First-principles data

When CrRu3 in Pm-3m, #221 (under uniaxial strain of +2.4% in the [001] direction, other dimensions fixed) is calculated with vdW-DF-cx, the calculated bandgap is 0.00 eV. We ran MVS on CrCo2Ge in Fm-3m and found that its net magnetic moment μ is 1.02 μ_B/atom. We ran MS-B86bl on O3SSr4 in P-43m, #215 and found that its effective mass of electrons is 0.44 m_e. We ran r2SCAN meta-GGA on C4Hf5MoN2 in C2/m, #12 (cell parameters taken from Hf5ZrC4N2) and found that its ⟨dNN⟩ is 2.268 Å and its average nearest-neighbor distance at the 6-coordinate Mo site is 2.309 Å. When C14H4Te12 in P21, #4 is calculated with HSE06+D3, the volume per atom is 22.3 Å3/atom. We ran HSE06 hybrid DFT on Co3Fe3Ni2 in Fmmm, #69 (cell parameters taken from Fe3Co3Pd2) and found that its net magnetic moment μ is 2.17 μ_B/atom. When Ba2LaO6Ru in R-3, #148 (under uniaxial strain of +1.6% in the [1-100] direction, other dimensions fixed) is calculated with GGA-PBEsol, the net magnetic moment μ is 0.30 μ_B/atom. When Ta4Mo3 in I4mm is calculated with PET-OMAD-S (machine-learned potential), the E_form is -0.12 eV per atom.